When a CrB-type LaGa(100) slab (film 4.5 angstroms in thickness) is calculated with DFT (PBEsol), the DOS near E$_{F}$ (about ±0.2 eV) is 1.070 states/eV per atom.

When Bi substituting for Ca in Ca2Ta2O7 [Fd-3m] (1 in 8) is calculated with DFT (PBEsol) (remark: doubtful), the net spin magnetisation per cell is 0.083 Bohr magnetons and the max. atomic spin moment m$_{s}$ is 0.011 Bohr magnetons.

When a HfV$_{3}$C$_{4}$(11$\bar{2}$0) slab [R$\bar{3}$m] (film 7.5 angstroms in thickness) is calculated with r2SCAN meta-GGA, the mean NN distance is 2.022 Å, the separation of the film's two opposite outermost atomic planes is 6.273 Å and the smallest interatomic separation is 1.919 Å.

When a neutral Te vacancy defect (Vac$_\text{Te}$) (site 1 of 4) in Th$_{7}$Te$_{12}$ [P$\bar{6}$] (Te-rich environment, 38 atoms per supercell) is calculated with r2SCAN meta-GGA, the formation enthalpy is 2.85 eV.

When a neutral Se vacancy in RbFeSe2 [C2/c] (32-atom cell, from the pure elements) is calculated with r2SCAN meta-GGA, the formation enthalpy is 2.01 eV.

When a neutral Al vacancy defect (Vac$_\text{Al}$) in Fe$_{4}$AlSi$_{3}$ [P4/mmm] (calculated in a cell of 32 atoms) is calculated with HSE06 hybrid DFT, the DOS near E$_{F}$ (about ±0.4 eV) is 0.251 states/eV per atom.

When Co$_{2}$Pd$_{3}$Si$_{10}$ [Immm] is calculated with revTPSS, the DOS near E$_{F}$ (about ±0.4 eV) is 0.212 states/eV per atom.

When a Ti$_{3}$CrN$_{4}$(11$\bar{2}$0) slab [R$\bar{3}$m] (film 7.4 angstroms in thickness) is calculated with HSE06 hybrid DFT, the DOS near E$_{F}$ (about ±0.2 eV) is 0.191 states/eV per atom and the spin polarisation of the electronic states near the Fermi level is -7.23 %.

We ran DFT-LDA on Mo at the Ta position (Mo$_\text{Ta}$) (site 2 of 3) in Ta$_{2}$NbW$_{3}$ [C2/m] (1 of 12 replaced) and found that its DOS near E$_{F}$ (about ±0.4 eV) is 0.655 states/eV per atom.

We ran PET-OMat-S (machine-learned potential) on a Ca$_{2}$MgPt$_{2}$(100) slab [Immm] (film 8.6 angstroms in thickness) and found that its specific surface energy is 0.87 J/m2.

When Hf3Ni2Zn9 [Immm] is calculated with r2SCAN meta-GGA, the DOS near E$_{F}$ (about ±0.4 eV) is 0.440 states/eV per atom.

When the neutral Sb self-interstitial (Sb$_\text{i}$) in Sc$_{4}$C$_{2}$SbP [P$\bar{6}$m2] (calculated in a cell of 32 atoms) is calculated with DFT (PBEsol), the DOS near E$_{F}$ (about ±0.4 eV) is 0.234 states/eV per atom.